BTe₄Zr₄ (010) [#12] (5.6 Å slab) was studied in GGA-PBEsol, where its mean density of states in a window of roughly ±0.2 eV centred on EF equals 0.472 states/eV per atom. CaSn₂Te₃ (101̄0) [#164] (3.9 Å slab) was studied in GGA-PBEsol, where its CBM depth below vacuum equals 4.2 eV. Within GGA-PBEsol, RuSi₂Ta₂ (100) [#12] (8.6 Å slab) is found to have a γ_surf of 2.5 J/m^2. H₆IrNaRa [#216] was studied in HSE06, where its calculated Eg (direct) equals 4.559 eV. Substitutional Se on the As site (Se_{As}) in a sheet of AsP₃ (on 1 of 12 sublattice sites) was studied in MACE-MPA-0 (machine-learned potential), where its substitution energy E_sub equals 0.2 eV. A neutral Ni monovacancy (V_{Ni}) (14-fold site) in Au₂Ni₃Sn₂ [#166] (28-atom host supercell, chemical potentials taken from the elemental phases) was studied in r2SCAN+rVV10, where its E_f equals 0.1 eV. Au₂Ga₂ScY [#164] was studied in HISS, where its mean density of states in a window of roughly ±0.2 eV centred on EF equals 0.258 states/eV per atom. Within PET-OMAD-S (machine-learned potential), a neutral In monovacancy (V_{In}) (site 2 of 3) in As₄In₆NP [#5] (36-atom host supercell, chemical potentials taken from the elemental phases) is found to have an E_f of 3.1 eV. Within GGA-PBEsol, MgPb₃S₂Se₂ (112̄0) [#160] (4.1 Å slab) is found to have a mean nearest-neighbour distance of 2.649 Å, a slab thickness d between the centres of the outermost atoms of 2.067 Å and a minimum distance between any two atoms of 2.487 Å. Fe₄Ge₂Y (100) [#136] (10.7 Å slab) was studied in HSE06, where its mean density of states in a window of roughly ±0.2 eV centred on EF equals 0.418 states/eV per atom, its spin polarization around the Fermi energy equals -17.55 % and its maximum local spin moment equals 3.099 μ_B. Within HSE06, AuCu₂Mg [#139] is found to have an elastic tensor component C33 of 127.6 GPa, an elastic tensor component C44 of 65.54 GPa and a Poisson's ratio νH in the Hill approximation of 0.329. A neutral Ti interstitial (Tiᵢ) in RbSe₈Ti₅ [#12] (28 atoms per supercell) was studied in HSE06, where its mean density of states in a window of roughly ±0.4 eV centred on EF equals 0.443 states/eV per atom. Substitutional Te on the P site (Te_{P}) in CuIMgP [#25] (25% Te doping) was studied in LDA, where its mean density of states in a window of roughly ±0.4 eV centred on EF equals 0.376 states/eV per atom. A neutral I monovacancy (V_{I}) (site 3 of 3) in I₃SbZn₃ [#6] (28-atom host supercell, chemical potentials taken from the elemental phases) was studied in HSE06 (remark: doubtful: it includes the strain energy of another functional's geometry), where its E_f equals 3.7 eV. A neutral vanadium monovacancy (v_{V}) in Ir₃VY₂ [#166] (24 atoms per supercell) was studied in r2SCAN+SOC, where its mean density of states in a window of roughly ±0.4 eV centred on EF equals 0.564 states/eV per atom. Within N12, Ge₄SSeSn₄Te₆ [#2] is found to have a cell volume per atom of 27 Å^3/atom.